DFT results

We ran Stillinger-Weber (force field) on HgZnS₂ (P3m1) and found that its shear modulus (Hill average) is 27.91 GPa, its Young's modulus (Hill average) is 75.48 GPa, its elastic constant C11 is 129.2 GPa, its elastic constant C12 is 66.56 GPa, its elastic constant C13 is 61.99 GPa and its elastic constant C33 is 126.9 GPa.